Computed values

When the reaction Rh(EtCp)(cod)* + O* → Rh(cyclo[CCH2CH2CHCHCH2CH2CH])(EtCp)* + OH* on Rh(211) (cod: 1,5-cyclooctadiene) is calculated with optB88-vdW//rev-vdW-DF2 (remark: the same calculation in rev-vdW-DF2 missed its lab check; an adsorbate's ring lies on the surface, and has nearly left its metal), the energy barrier measured from the isolated adsorbed reactants is 0.87 eV.